Ni₄In₅Sn₃ (P4̄3m)
functional: PBEsol
volume: 19.2 Å³ per atom

LiTiPtGa (F4̄3m)
functional: PBE0
calculated smallest direct gap: 2.874 eV